DFT results

We ran r2SCAN on HSE06 geometries on Zn on Al's site in wurtzite AlN [P63mc] (charge +1, spin 1, about Cs symmetry, nucleus: Al with 4 N at 1.87 to 1.93 Å, 1.93 Å from the atom with the most spin) and found that its ²⁷Al C_Q is 6.13 MHz and its integrated spin magnetization in the atom's Voronoi volume is 0.000 electrons.
We ran DD-PBE0 on HSE06 geometries on an Os_Al center in alpha-aluminum(III) oxide [No. 167] (charge 0, spin 1/2, about C3 symmetry, nucleus: Al with 6 O at 1.84 to 2.03 Å, 2.69 Å from the atom with the most spin) and found that its ²⁷Al C_Q is 4.66 MHz and its integrated spin magnetization in the atom's Voronoi volume is 0.002 electrons.